## niobium dioxide chloride (NbO2Cl) (P2_1/m)
r2SCAN+D4 results
frequency of the lowest-lying optical mode: 65 cm-1
maximum zone-center phonon frequency with LO-TO splitting: 942 cm-1
total width of the hyperbolic bands: 605 cm-1
lowest polar transverse optical phonon frequency ω_TO: 132 cm-1

## AgCsBr2 (Cmcm)
r2SCAN+rVV10 results
frequency of the lowest-lying optical mode: 25 cm-1
maximum zone-center phonon frequency with LO-TO splitting: 159 cm-1
in-phase vibration frequency of Ag and its periodic replicas: 78 cm-1